Simulation summary

1. Sn3V4O16 (C2/m): DFT-HSE06 calculated Eg^dir 4.46 eV, calculated Eg (with SOC) 4.35 eV